Relaxed structures from a DFT study of these cases:
- MoO2Cl2 adsorbed on a full inhibitor layer of ethanol (bound by EtOH → C2H5O* + ½ H2; 6.7 per nm²) on bare W(110)
- the reaction MoO2Cl2 → MoO2Cl* + Cl* at a full inhibitor layer of ethanol (bound by EtOH → C2H5O* + ½ H2; 6.7 per nm²) on bare W(110)
- the reaction [C2H5O]* + MoO2Cl2 → Cl* + [C2H5O]MoO2Cl* at a full inhibitor layer of ethanol (bound by EtOH → C2H5O* + ½ H2; 6.7 per nm²) on bare W(110)
- MoO2Cl2 adsorbed on a full inhibitor layer of ethanol (bound by EtOH → C2H5O* + ½ H2; 6.7 per nm²), less one molecule per cell, on bare W(110)
- the reaction MoO2Cl2 → MoOCl2* + O* at a full inhibitor layer of ethanol (bound by EtOH → C2H5O* + ½ H2; 6.7 per nm²), less one molecule per cell, on bare W(110)
- the reaction [C2H5O]* + MoO2Cl2 → Cl* + [C2H5O]MoO2Cl* at a full inhibitor layer of ethanol (bound by EtOH → C2H5O* + ½ H2; 6.7 per nm²), less one molecule per cell, on bare W(110)
- the reaction MoO2Cl2 → MoO2Cl2* (between the inhibitors) at a full inhibitor layer of ethanol (bound by EtOH → C2H5O* + ½ H2; 6.7 per nm²), less one molecule per cell, on bare W(110)

They can include metastable forms and reference structures, such as a clean host or a free molecule. Learned potentials proposed many of the starting structures, and made any amorphous part.

A slab (C18Cl2H45MoO11W84, net moment 0.6 μB), relaxed in r2SCAN+rVV10 with the first 42 atoms held:
161
Lattice="12.9382 0 0 -5.9863 11.47 0 0 0 27.5" pbc="T T F"
W 3.862 0.273 6
W 11.586 0.819 6
W 6.373 1.365 6
W 1.159 1.912 6
W 8.883 2.458 6
W 3.669 3.004 6
W -1.545 3.55 6
W 6.179 4.096 6
W 0.965 4.643 6
W 8.69 5.189 6
W 3.476 5.735 6
W -1.738 6.281 6
W 5.986 6.827 6
W 0.772 7.374 6
W 8.497 7.92 6
W 3.283 8.466 6
W -1.931 9.012 6
W 5.793 9.558 6
W 0.579 10.104 6
W -4.635 10.651 6
W 3.09 11.197 6
W 0 0 8.235
W 7.724 0.546 8.235
W 2.51 1.092 8.235
W 10.235 1.639 8.235
W 5.021 2.185 8.235
W -0.193 2.731 8.235
W 7.531 3.277 8.235
W 2.317 3.823 8.235
W 10.042 4.37 8.235
W 4.828 4.916 8.235
W -0.386 5.462 8.235
W 7.338 6.008 8.235
W 2.124 6.554 8.235
W -3.09 7.101 8.235
W 4.635 7.647 8.235
W -0.579 8.193 8.235
W 7.145 8.739 8.235
W 1.931 9.285 8.235
W -3.283 9.832 8.235
W 4.441 10.378 8.235
W -0.772 10.924 8.235
W 5.996 6.828 10.448
W 3.28 8.471 10.435
W 3.858 0.274 10.5
W 11.584 0.823 10.467
W 6.38 1.386 10.478
W 1.159 1.915 10.48
W 8.884 2.477 10.457
W 3.675 3.014 10.493
W -1.54 3.555 10.467
W 6.188 4.097 10.483
W 0.968 4.656 10.467
W 8.708 5.198 10.482
W 3.493 5.756 10.479
W -1.73 6.303 10.468
W 0.773 7.384 10.476
W 8.512 7.923 10.501
W -1.929 9.018 10.495
W 5.77 9.534 10.501
W 0.564 10.108 10.467
W -4.644 10.652 10.49
W 3.087 11.202 10.468
W 7.754 0.607 12.551
W 2.439 1.056 12.606
W -0.207 2.704 12.602
W 10.112 4.373 12.571
W 4.829 4.961 12.566
W 2.197 6.547 12.566
W 7.11 8.638 12.569
W 1.934 9.352 12.641
W 4.345 10.335 12.597
W -0.842 10.952 12.639
W 0.035 0.091 12.705
W 10.278 1.677 12.653
W 5.089 2.254 12.749
W 7.502 3.297 12.707
W 2.365 3.907 12.734
W -0.304 5.49 12.659
W 7.413 6.024 12.67
W -3.028 7.09 12.707
W -0.49 8.147 12.669
W -3.187 9.842 12.753
W 4.66 7.69 12.906
O 3.217 2.376 14.04
O 7.691 9.991 14.026
O 10.961 0.143 14.136
O 0.47 3.993 14.117
O 5.401 0.762 14.296
O 7.463 4.657 14.347
O -3.06 8.432 14.347
O 0.795 8.819 14.326
O 4.659 7.61 14.81
H 7.313 0.162 14.867
H 1.696 7.053 14.956
H 9.393 4.446 15.096
H -1.251 8.875 15.245
C 6.457 0.761 15.261
H 6.805 1.787 15.398
H 9.424 1.923 15.412
C 8.409 4.858 15.402
H 5.364 5.772 15.408
C 1.201 7.954 15.382
C 7.451 9.761 15.435
H 3.498 10.898 15.378
C 10.4 0.018 15.479
C 3.191 2.202 15.484
C 0.03 3.77 15.491
H -1.057 3.895 15.487
H 8.544 5.936 15.526
C -2.283 8.651 15.533
H 6.396 9.495 15.532
H 3.51 1.177 15.669
H 0.245 2.724 15.732
H 8.043 8.887 15.708
H 2.154 2.306 15.8
H 5.126 3.088 15.847
C 4.831 6.643 15.82
H 0.286 0.371 15.944
H 3.778 4.216 15.904
H 0.294 7.598 15.879
H 3.062 8.892 15.877
H -2.019 6.56 15.964
H -2.677 9.552 16.015
C 10.107 1.368 16.066
H 3.83 6.307 16.123
H 5.12 10.934 16.097
H -4.065 11.207 16.149
H 11.014 1.955 16.198
C 4.086 3.204 16.159
H 0.357 5.733 16.265
C -5.122 10.966 16.255
H 1.774 4.674 16.381
C 2.119 8.64 16.361
H -0.344 10.608 16.416
C 0.686 4.716 16.455
C -2.35 7.47 16.471
C 5.997 0.158 16.568
H 7.82 3.143 16.573
C 7.944 4.22 16.689
H -3.363 7.314 16.847
H 6.62 7.399 16.764
H 1.658 9.541 16.763
H 5.194 0.752 17.007
H 6.993 4.648 17.01
C 5.575 7.204 17.013
H 9.65 1.25 17.05
H 4.018 3.08 17.243
H 2.331 7.968 17.196
H 6.826 0.14 17.279
H -1.701 7.647 17.332
H -5.339 10.778 17.307
H 5.119 8.135 17.356
H 0.392 4.443 17.468
H 8.688 4.385 17.473
H 5.55 6.49 17.839
O -1.441 3.137 18.459
O 11.666 0.305 18.65
Cl 1.595 1.926 18.719
Mo -0.663 1.804 19.186
Cl -0.711 1.955 21.465

A slab (C18Cl2H45MoO11W84), relaxed in r2SCAN+rVV10 with the first 42 atoms held:
161
Lattice="12.9382 0 0 -5.9863 11.47 0 0 0 27.5" pbc="T T F"
W 3.862 0.273 6
W 11.586 0.819 6
W 6.373 1.365 6
W 1.159 1.912 6
W 8.883 2.458 6
W 3.669 3.004 6
W -1.545 3.55 6
W 6.179 4.096 6
W 0.965 4.643 6
W 8.69 5.189 6
W 3.476 5.735 6
W -1.738 6.281 6
W 5.986 6.827 6
W 0.772 7.374 6
W 8.497 7.92 6
W 3.283 8.466 6
W -1.931 9.012 6
W 5.793 9.558 6
W 0.579 10.104 6
W -4.635 10.651 6
W 3.09 11.197 6
W 0 0 8.235
W 7.724 0.546 8.235
W 2.51 1.092 8.235
W 10.235 1.639 8.235
W 5.021 2.185 8.235
W -0.193 2.731 8.235
W 7.531 3.277 8.235
W 2.317 3.823 8.235
W 10.042 4.37 8.235
W 4.828 4.916 8.235
W -0.386 5.462 8.235
W 7.338 6.008 8.235
W 2.124 6.554 8.235
W -3.09 7.101 8.235
W 4.635 7.647 8.235
W -0.579 8.193 8.235
W 7.145 8.739 8.235
W 1.931 9.285 8.235
W -3.283 9.832 8.235
W 4.441 10.378 8.235
W -0.772 10.924 8.235
W 1.184 1.896 10.43
W 0.979 4.645 10.443
W 0.573 10.094 10.439
W 3.866 0.26 10.478
W 11.58 0.809 10.507
W 6.375 1.369 10.463
W 8.894 2.469 10.469
W 3.675 3.012 10.502
W -1.549 3.55 10.454
W 6.177 4.093 10.468
W 8.684 5.211 10.469
W 3.48 5.736 10.506
W -1.744 6.276 10.512
W 5.976 6.82 10.489
W 0.765 7.377 10.473
W 8.501 7.922 10.472
W 3.283 8.458 10.457
W -1.946 8.994 10.488
W 5.778 9.532 10.524
W -4.645 10.636 10.459
W 3.102 11.187 10.488
W 7.706 0.558 12.521
W -0.159 2.789 12.516
W 2.425 1.025 12.613
W 7.48 3.241 12.631
W 9.97 4.316 12.647
W 7.329 6.088 12.573
W 2.166 6.481 12.583
W -0.514 8.253 12.648
W 7.099 8.711 12.633
W -3.237 9.85 12.634
W 0.008 0.05 12.695
W 5.08 2.161 12.665
W 2.324 3.759 12.728
W 4.857 4.807 12.717
W -0.412 5.457 12.722
W 1.89 9.289 12.655
W 4.266 10.299 12.724
W -0.82 10.92 12.667
W 10.252 1.621 12.835
W -3.098 7.113 12.843
W 4.604 7.7 12.9
O -1.287 6.892 13.885
O 12.079 1.524 13.977
O 6.604 4.86 14.127
O 3.078 5.162 14.139
O 6.601 10.113 14.216
O 5.049 0.819 14.29
O 2.597 2.29 14.286
O 10.047 0.089 14.36
O -3.434 8.619 14.359
O 0.728 8.829 14.361
Mo -1.488 3.476 14.543
H 1.269 6.901 14.771
O 4.546 7.467 14.808
Cl 9.76 5.235 14.965
H 2.099 11.426 14.979
H 6.769 1.459 15.231
H 0.911 1.553 15.216
H -4.72 10.834 15.247
C 1.213 7.873 15.298
H -1.615 8.863 15.322
C 9.099 0.006 15.416
C 5.774 1.072 15.492
C 1.836 2.053 15.491
C 6.693 5.35 15.497
H 7.451 6.136 15.513
C -2.681 8.94 15.541
C 7.285 10.313 15.478
H 1.709 4.935 15.644
C 2.765 5.206 15.56
H 2.229 8.178 15.556
H 5.733 5.814 15.704
H 4.824 9.26 15.704
H 9.125 2.106 15.803
H 4.001 3.476 15.808
H -2.888 9.988 15.755
H 0.293 10.481 15.793
H 1.553 3.009 15.921
H 2.888 6.24 15.861
C 5.006 8.206 15.913
H 7.553 9.326 15.85
H 3.255 10.518 15.931
H 2.998 0.33 15.981
H 5.249 1.875 16.011
H 6.093 8.075 15.98
H 12.273 0.636 16.181
H 7.968 3.778 16.215
H -0.581 7.194 16.28
C 9.24 1.172 16.361
C 3.648 4.318 16.399
C -0.126 11.312 16.361
C 2.604 1.213 16.48
H 6.248 3.513 16.54
C 7.032 4.263 16.479
C 0.361 7.676 16.531
C 6.494 11.089 16.505
H -2.734 7.063 16.634
C -3.06 8.095 16.737
H -1.108 11.018 16.731
H 10.216 1.187 16.842
H 4.506 4.852 16.791
H 5.548 10.614 16.757
H 3.439 1.744 16.931
Cl -0.881 3.622 16.867
H -4.14 8.099 16.904
H 0.168 8.616 17.05
H 8.472 1.137 17.136
H 6.5 0.04 17.224
H 3.081 3.935 17.249
H 0.893 7.014 17.22
C 4.385 7.823 17.244
H 1.934 0.903 17.283
H 3.309 7.997 17.272
H 7.087 11.134 17.422
H 7.156 4.71 17.47
H 4.574 6.782 17.505
H -2.582 8.511 17.628
H 4.84 8.443 18.021

A slab (C18Cl2H45MoO11W84), relaxed in r2SCAN+rVV10 with the first 42 atoms held:
161
Lattice="12.9382 0 0 -5.9863 11.47 0 0 0 27.5" pbc="T T F"
W 3.862 0.273 6
W 11.586 0.819 6
W 6.373 1.365 6
W 1.159 1.912 6
W 8.883 2.458 6
W 3.669 3.004 6
W -1.545 3.55 6
W 6.179 4.096 6
W 0.965 4.643 6
W 8.69 5.189 6
W 3.476 5.735 6
W -1.738 6.281 6
W 5.986 6.827 6
W 0.772 7.374 6
W 8.497 7.92 6
W 3.283 8.466 6
W -1.931 9.012 6
W 5.793 9.558 6
W 0.579 10.104 6
W -4.635 10.651 6
W 3.09 11.197 6
W 0 0 8.235
W 7.724 0.546 8.235
W 2.51 1.092 8.235
W 10.235 1.639 8.235
W 5.021 2.185 8.235
W -0.193 2.731 8.235
W 7.531 3.277 8.235
W 2.317 3.823 8.235
W 10.042 4.37 8.235
W 4.828 4.916 8.235
W -0.386 5.462 8.235
W 7.338 6.008 8.235
W 2.124 6.554 8.235
W -3.09 7.101 8.235
W 4.635 7.647 8.235
W -0.579 8.193 8.235
W 7.145 8.739 8.235
W 1.931 9.285 8.235
W -3.283 9.832 8.235
W 4.441 10.378 8.235
W -0.772 10.924 8.235
W 1.167 1.906 10.443
W 3.871 0.278 10.482
W 11.585 0.83 10.495
W 6.364 1.384 10.461
W 8.887 2.488 10.473
W 3.673 3.025 10.514
W -1.543 3.558 10.496
W 6.17 4.096 10.475
W 0.962 4.626 10.474
W 8.684 5.2 10.459
W 3.483 5.743 10.496
W -1.746 6.28 10.463
W 5.981 6.826 10.477
W 0.763 7.368 10.473
W 8.503 7.921 10.466
W 3.282 8.467 10.454
W -1.929 9.011 10.47
W 5.772 9.528 10.512
W 0.57 10.092 10.452
W -4.639 10.639 10.458
W 3.093 11.199 10.46
W 7.702 0.544 12.507
W 0.086 0 12.625
W 2.444 1.007 12.601
W 7.44 3.261 12.643
W 7.362 6.083 12.591
W 2.213 6.522 12.565
W 7.112 8.71 12.638
W 1.91 9.318 12.648
W -3.171 9.842 12.636
W 10.207 1.589 12.715
W -0.188 2.679 12.707
W 2.336 3.754 12.678
W 10.076 4.441 12.657
W 4.91 4.912 12.703
W -3.09 7.123 12.678
W -0.525 8.184 12.655
W 4.294 10.374 12.652
W -0.804 10.924 12.669
W 5.082 2.158 12.756
W -0.348 5.508 12.76
W 4.64 7.728 12.907
O 3.118 5.163 14.067
O 2.936 2.289 14.192
O 6.733 4.881 14.2
O 6.869 10.11 14.236
O 10.404 0.183 14.341
O 5.256 0.781 14.335
O -3.336 8.51 14.291
O 0.714 8.773 14.331
O -0.324 2.619 14.72
Cl 9.205 3.136 14.684
Mo -1.406 4.078 14.812
O -0.25 5.527 14.771
O 4.669 7.56 14.817
H 1.487 6.964 14.888
H 8.465 0.328 14.986
H 7.044 1.429 15.135
H 1.371 1.422 15.183
H -4.37 10.769 15.176
H 8.218 5.824 15.269
C 1.329 7.952 15.332
H -1.506 8.576 15.254
C 9.437 0.02 15.391
C -5.319 10.293 15.448
C 6.076 1.041 15.475
C 2.269 1.967 15.456
C 2.947 5.185 15.512
C 7.211 5.445 15.466
H 2.306 8.398 15.541
C -2.568 8.676 15.493
H 3.346 10.421 15.594
H 4.254 3.488 15.714
H 1.946 4.8 15.716
H 6.567 6.301 15.657
H 0.683 10.479 15.742
H 2.985 6.228 15.81
H 4.894 9.346 15.763
H 7.852 9.305 15.843
H -2.721 9.7 15.846
H 3.491 0.271 15.93
H 1.938 2.899 15.909
C 5.122 8.293 15.93
H 5.606 1.856 16.028
H 6.215 8.219 15.97
H 12.597 0.632 16.062
H 4.962 5.043 16.122
C 4.061 4.447 16.188
H -2.805 6.657 16.202
C 0.257 11.287 16.335
C 3.087 1.154 16.42
H 6.761 3.53 16.372
H -0.367 7.188 16.428
H 10.579 1.502 16.495
C -2.994 7.677 16.537
C 6.875 11.123 16.462
C 7.229 4.474 16.645
C 0.532 7.772 16.605
C 9.772 0.792 16.664
H -0.699 10.948 16.737
H -4.057 7.773 16.773
H 5.962 10.632 16.788
H 3.901 1.712 16.875
H 8.911 1.365 17.012
H 8.249 4.269 16.971
H 0.283 8.724 17.074
H 6.908 0.037 17.174
H 2.423 0.837 17.226
H 3.825 4.287 17.243
Cl -1.829 4.403 17.177
H 1.142 7.199 17.31
C 4.544 7.824 17.251
H 3.46 7.936 17.29
H -5.434 11.262 17.344
H 10.08 0.127 17.471
H 6.679 4.883 17.494
H 4.795 6.783 17.456
H -2.426 7.824 17.458
H 4.971 8.432 18.053

A slab (C18Cl2H45MoO11W84), relaxed in r2SCAN+rVV10 with the first 42 atoms held:
161
Lattice="12.9382 0 0 -5.9863 11.47 0 0 0 27.5" pbc="T T F"
W 3.862 0.273 6
W 11.586 0.819 6
W 6.373 1.365 6
W 1.159 1.912 6
W 8.883 2.458 6
W 3.669 3.004 6
W -1.545 3.55 6
W 6.179 4.096 6
W 0.965 4.643 6
W 8.69 5.189 6
W 3.476 5.735 6
W -1.738 6.281 6
W 5.986 6.827 6
W 0.772 7.374 6
W 8.497 7.92 6
W 3.283 8.466 6
W -1.931 9.012 6
W 5.793 9.558 6
W 0.579 10.104 6
W -4.635 10.651 6
W 3.09 11.197 6
W 0 0 8.235
W 7.724 0.546 8.235
W 2.51 1.092 8.235
W 10.235 1.639 8.235
W 5.021 2.185 8.235
W -0.193 2.731 8.235
W 7.531 3.277 8.235
W 2.317 3.823 8.235
W 10.042 4.37 8.235
W 4.828 4.916 8.235
W -0.386 5.462 8.235
W 7.338 6.008 8.235
W 2.124 6.554 8.235
W -3.09 7.101 8.235
W 4.635 7.647 8.235
W -0.579 8.193 8.235
W 7.145 8.739 8.235
W 1.931 9.285 8.235
W -3.283 9.832 8.235
W 4.441 10.378 8.235
W -0.772 10.924 8.235
W 8.843 2.491 10.416
W -4.638 10.639 10.447
W 3.864 0.281 10.496
W 11.594 0.81 10.464
W 6.363 1.379 10.48
W 1.149 1.913 10.49
W 3.671 3.018 10.488
W -1.541 3.561 10.466
W 6.176 4.096 10.491
W 0.968 4.646 10.467
W 8.686 5.188 10.477
W 3.5 5.765 10.474
W -1.726 6.303 10.469
W 5.998 6.834 10.459
W 0.791 7.398 10.455
W 8.509 7.916 10.488
W 3.297 8.499 10.475
W -1.916 9.024 10.507
W 5.781 9.541 10.52
W 0.569 10.099 10.481
W 3.082 11.188 10.462
W 10.188 1.653 12.506
W 2.197 6.593 12.537
W 7.714 0.528 12.562
W 2.486 1.075 12.557
W 10.184 4.414 12.615
W 4.83 4.953 12.559
W -0.257 5.539 12.628
W -3.064 7.017 12.64
W 7.139 8.637 12.598
W -0.187 2.704 12.746
W 2.339 3.926 12.715
W 7.434 6.02 12.694
W -0.524 8.156 12.731
W 1.885 9.356 12.697
W -3.258 9.921 12.687
W -0.81 11.031 12.693
W -5.965 11.46 12.713
W 5.055 2.225 12.777
W 7.493 3.289 12.755
W 4.392 10.373 12.765
W 4.676 7.663 12.911
O 10.949 3.028 13.935
O 3.148 2.411 14.021
O 0.508 4.134 14.143
O -2.335 8.432 14.058
O -5.064 9.903 14.106
O 0.15 1.325 14.345
O 7.322 4.691 14.354
O 0.682 8.864 14.41
O 5.136 0.647 14.454
Mo 11.176 0.981 14.632
Cl 8.469 1.698 14.661
O 4.553 7.511 14.828
O 4.608 10.572 14.95
H 2.075 7.565 15.211
H 9.142 4.523 15.343
H 5.329 5.677 15.34
H 0.392 7.068 15.366
C 1.06 7.928 15.434
C 3.005 2.276 15.454
C 0.098 4.111 15.549
C 8.119 4.88 15.528
C -2.176 8.601 15.487
H 6.49 9.329 15.498
C 7.561 9.533 15.475
H 0.631 11.124 15.475
H -0.908 4.53 15.573
H -1.208 9.079 15.614
C 5.891 0.45 15.661
H 3.214 1.234 15.68
H 1.96 2.471 15.688
H 8.174 5.959 15.69
H 8.09 8.594 15.667
H 3.302 9.224 15.701
H 0.013 3.07 15.842
H 3.763 4.239 15.816
H 1.801 5.378 15.818
H -1.639 6.54 15.788
C 5.167 6.67 15.78
H -2.941 9.301 15.815
H 6.444 1.364 15.873
H 4.989 2.977 15.897
H 6.166 7.067 16.014
C 3.737 10.167 16.021
C 3.953 3.218 16.143
H 2.944 10.918 16.124
C -2.269 7.304 16.244
H -3.288 6.926 16.262
H -3.984 10.963 16.301
H 0.319 0.003 16.407
C 1.067 4.863 16.439
C -5.004 10.61 16.466
H 7.469 3.129 16.626
C 7.527 4.21 16.748
H -1.658 10.794 16.684
H 3.344 6.163 16.818
C 1.012 8.524 16.83
C 5.053 0.111 16.882
Cl 11.012 1.841 16.933
H 1.505 9.493 16.866
H 6.531 4.594 16.966
H 0.555 5.607 17.049
C 4.335 6.554 17.042
H 1.603 4.194 17.11
H 3.823 3.172 17.227
H -0.007 8.654 17.19
H 5.269 9.251 17.233
H 4.526 0.974 17.283
H -1.947 7.459 17.277
C 4.49 10.008 17.322
H 4.215 7.516 17.534
H 1.53 7.857 17.523
H -5.07 10.204 17.478
H 8.174 4.407 17.607
H 4.938 10.95 17.632
H 4.815 5.87 17.745
H -0.256 11.224 17.663
H 3.794 9.691 18.102

A slab (C18Cl2H45MoO11W84), relaxed in r2SCAN+rVV10 with the first 42 atoms held:
161
Lattice="12.9382 0 0 -5.9863 11.47 0 0 0 27.5" pbc="T T F"
W 3.862 0.273 6
W 11.586 0.819 6
W 6.373 1.365 6
W 1.159 1.912 6
W 8.883 2.458 6
W 3.669 3.004 6
W -1.545 3.55 6
W 6.179 4.096 6
W 0.965 4.643 6
W 8.69 5.189 6
W 3.476 5.735 6
W -1.738 6.281 6
W 5.986 6.827 6
W 0.772 7.374 6
W 8.497 7.92 6
W 3.283 8.466 6
W -1.931 9.012 6
W 5.793 9.558 6
W 0.579 10.104 6
W -4.635 10.651 6
W 3.09 11.197 6
W 0 0 8.235
W 7.724 0.546 8.235
W 2.51 1.092 8.235
W 10.235 1.639 8.235
W 5.021 2.185 8.235
W -0.193 2.731 8.235
W 7.531 3.277 8.235
W 2.317 3.823 8.235
W 10.042 4.37 8.235
W 4.828 4.916 8.235
W -0.386 5.462 8.235
W 7.338 6.008 8.235
W 2.124 6.554 8.235
W -3.09 7.101 8.235
W 4.635 7.647 8.235
W -0.579 8.193 8.235
W 7.145 8.739 8.235
W 1.931 9.285 8.235
W -3.283 9.832 8.235
W 4.441 10.378 8.235
W -0.772 10.924 8.235
W 3.657 2.998 10.449
W 3.864 0.25 10.476
W 11.571 0.816 10.491
W 6.365 1.367 10.451
W 1.136 1.883 10.515
W 8.876 2.45 10.456
W -1.536 3.554 10.471
W 6.19 4.104 10.478
W 0.953 4.636 10.487
W 8.701 5.208 10.468
W 3.493 5.75 10.46
W -1.712 6.31 10.472
W 6.003 6.836 10.497
W 0.773 7.372 10.481
W 8.519 7.912 10.464
W 3.292 8.479 10.467
W -1.926 9.004 10.5
W 5.777 9.572 10.477
W 0.575 10.085 10.469
W -4.652 10.639 10.475
W 3.075 11.197 10.465
W 10.033 4.385 12.513
W 7.762 0.513 12.598
W 2.461 1.116 12.615
W 10.277 1.7 12.635
W 5.106 2.208 12.632
W 2.396 3.847 12.616
W 4.773 4.825 12.597
W 2.135 6.484 12.568
W 7.235 8.717 12.619
W 1.869 9.265 12.648
W -0.332 2.76 12.74
W 7.509 3.259 12.663
W -0.34 5.449 12.701
W -3.084 7.093 12.737
W 4.62 7.647 12.717
W -0.583 8.21 12.749
W -3.252 9.975 12.727
W 4.397 10.325 12.686
W -0.777 10.957 12.653
W 7.377 5.957 12.775
W 6.899 11.451 12.797
O 5.516 6.123 14.041
O 8.164 7.427 14.019
O 9.395 0.418 14.09
O 2.064 2.469 14.202
O 4.91 0.86 14.276
O -0.172 4.162 14.373
O 7.664 4.489 14.359
O -1.671 7.31 14.357
O 0.939 8.687 14.41
H 2.382 7.261 14.825
Cl 4.655 9.035 14.816
Mo 7.7 9.698 14.838
O -3.452 9.962 14.754
O 0.023 0.065 14.902
H 6.769 1.119 15.069
H 9.391 3.753 15.145
H 9.269 5.517 15.13
H 3.788 3.025 15.169
C 8.716 4.595 15.321
H 0.725 6.825 15.278
C 1.437 7.655 15.258
C 5.744 0.974 15.428
H 11.486 1.333 15.439
C 2.752 2.776 15.432
H -1.597 5.174 15.439
C 9.198 0.199 15.508
C 5.562 5.867 15.481
H -1.815 8.99 15.538
C -0.957 4.299 15.561
H 5.926 4.848 15.568
H 3.45 5.496 15.629
H 2.367 10.978 15.588
H 0.177 1.893 15.748
H -1.604 3.424 15.659
C -1.675 7.921 15.671
H -0.004 10.345 15.738
C -0.48 1.027 15.832
H 8.202 2.082 15.823
H 2.287 3.684 15.826
H 2.846 0.687 15.936
H 6.299 6.562 15.882
H 4.094 11.156 15.884
H 5.462 1.889 15.965
H -0.691 7.754 16.096
C 4.239 6.015 16.177
H -3.711 7.395 16.182
C 8.956 1.458 16.293
H 3.969 7.056 16.312
C -0.339 11.218 16.301
C 2.7 1.646 16.435
H 9.864 2.049 16.409
C -2.713 7.362 16.608
H 2.529 8.902 16.643
H -1.361 11.046 16.64
H 0.597 5.295 16.693
C 1.711 8.181 16.654
C -0.101 4.463 16.8
C 8.226 4.592 16.757
H 7.486 3.807 16.925
H -2.486 6.341 16.915
H 1.762 1.618 16.984
H 0.473 3.564 17.027
H 7.796 5.552 17.044
Cl 7.085 8.748 16.977
H 0.825 8.667 17.063
C 12.362 0.527 17.25
H 3.5 1.777 17.167
H 4.329 5.558 17.167
H 0.304 11.334 17.179
H 8.606 1.185 17.293
H 1.987 7.36 17.319
H 9.073 4.398 17.42
H 5.646 11.195 17.354
H -2.729 7.983 17.507
H 0.377 0.136 17.607
H -0.747 4.673 17.657
H 12.064 1.36 17.893

A slab (C16ClH40O8W84), relaxed in r2SCAN+rVV10 with the first 42 atoms held:
149
Lattice="12.9382 0 0 -5.9863 11.47 0 0 0 27.5" pbc="T T F"
W 3.862 0.273 6
W 11.586 0.819 6
W 6.373 1.365 6
W 1.159 1.912 6
W 8.883 2.458 6
W 3.669 3.004 6
W -1.545 3.55 6
W 6.179 4.096 6
W 0.965 4.643 6
W 8.69 5.189 6
W 3.476 5.735 6
W -1.738 6.281 6
W 5.986 6.827 6
W 0.772 7.374 6
W 8.497 7.92 6
W 3.283 8.466 6
W -1.931 9.012 6
W 5.793 9.558 6
W 0.579 10.104 6
W -4.635 10.651 6
W 3.09 11.197 6
W 0 0 8.235
W 7.724 0.546 8.235
W 2.51 1.092 8.235
W 10.235 1.639 8.235
W 5.021 2.185 8.235
W -0.193 2.731 8.235
W 7.531 3.277 8.235
W 2.317 3.823 8.235
W 10.042 4.37 8.235
W 4.828 4.916 8.235
W -0.386 5.462 8.235
W 7.338 6.008 8.235
W 2.124 6.554 8.235
W -3.09 7.101 8.235
W 4.635 7.647 8.235
W -0.579 8.193 8.235
W 7.145 8.739 8.235
W 1.931 9.285 8.235
W -3.283 9.832 8.235
W 4.441 10.378 8.235
W -0.772 10.924 8.235
W 3.663 2.998 10.448
W 3.874 0.263 10.469
W 11.579 0.823 10.485
W 6.372 1.366 10.455
W 1.152 1.897 10.496
W 8.88 2.446 10.465
W -1.533 3.545 10.474
W 6.194 4.109 10.483
W 0.948 4.637 10.48
W 8.694 5.201 10.478
W 3.492 5.758 10.459
W -1.728 6.318 10.474
W 5.996 6.843 10.514
W 0.773 7.383 10.479
W 8.49 7.906 10.474
W 3.29 8.484 10.474
W -1.933 9.008 10.484
W 5.78 9.539 10.476
W 0.569 10.08 10.495
W -4.641 10.639 10.455
W 3.07 11.187 10.485
W 10.072 4.366 12.517
W 12.914 0.018 12.595
W 7.752 0.52 12.612
W 2.427 1.06 12.62
W 5.091 2.23 12.629
W 2.403 3.86 12.593
W 4.76 4.833 12.598
W 2.134 6.518 12.566
W 7.175 8.783 12.633
W -3.324 9.895 12.578
W 10.323 1.696 12.668
W 7.507 3.25 12.673
W -0.315 5.455 12.668
W -3.081 7.065 12.689
W 4.605 7.641 12.733
W 1.845 9.234 12.712
W 4.407 10.328 12.681
W -0.816 10.978 12.66
W -0.268 2.75 12.833
W 7.413 6.019 12.769
W -0.616 8.218 12.793
O 1.746 2.495 14.046
O 5.503 6.126 14.046
O 9.443 0.357 14.061
O 4.815 0.94 14.277
O 7.629 4.548 14.342
O -0.23 4.26 14.404
O -2.011 7.629 14.423
O 0.697 8.792 14.445
Cl 5.514 9.025 14.663
H -2.836 9.483 14.911
H 9.358 3.793 15.115
H 1.506 6.993 15.079
H 6.623 1.162 15.232
H 9.204 5.551 15.206
C 8.661 4.611 15.33
H -1.654 5.354 15.389
C -2.442 8.562 15.403
C 9.384 0.109 15.483
C 5.551 1.162 15.479
C 2.029 2.497 15.461
C 5.441 5.92 15.481
C 0.937 7.851 15.486
H 3.106 2.34 15.563
C -1.032 4.472 15.567
H 3.381 5.316 15.576
H 2.546 10.908 15.631
H -1.686 3.606 15.698
H 5.833 4.921 15.656
H 8.562 7.695 15.742
H 1.486 0.435 15.754
H 5.305 2.168 15.847
H 1.784 3.493 15.827
H 3.646 7.051 15.794
H -0.028 7.449 15.812
H 4.314 11.052 15.76
H 8.392 1.957 15.923
H 6.117 6.654 15.926
H 0.163 1.577 16.019
C 4.045 6.063 16.018
H -1.566 8.886 15.972
H -0.455 10.596 16.101
C 1.236 1.42 16.16
H 10.139 1.982 16.208
C 9.237 1.373 16.28
C -3.492 7.981 16.319
H 2.653 8.853 16.322
C 5.23 0.096 16.496
H 0.613 5.392 16.628
C 1.675 8.489 16.642
H 4.159 0.07 16.714
C 8.14 4.499 16.75
C -0.2 4.689 16.819
H -3.11 7.104 16.848
H 7.439 3.669 16.856
H 7.647 5.415 17.077
H 4.068 5.929 17.103
H -3.788 8.729 17.059
H 1.108 9.327 17.052
H 1.46 1.43 17.23
H 0.224 3.761 17.203
H 9.071 1.12 17.331
H 5.773 0.281 17.427
H 8.984 4.315 17.42
H 1.828 7.755 17.437
H -0.837 5.113 17.6

A molecule (C2ClH5MoO3), relaxed in r2SCAN+rVV10:
12
C2ClH5MoO3
C -0.179 1.691 0.738
C -0.912 0.434 0.334
O -0.044 -0.7 0.464
H 0.188 1.61 1.761
H -0.855 2.545 0.677
H 0.666 1.872 0.074
H -1.764 0.238 0.989
H -1.272 0.495 -0.697
Mo 0.889 -1.702 -0.779
O 2.48 -1.901 -0.256
O 0.906 -0.859 -2.239
Cl -0.101 -3.723 -1.066
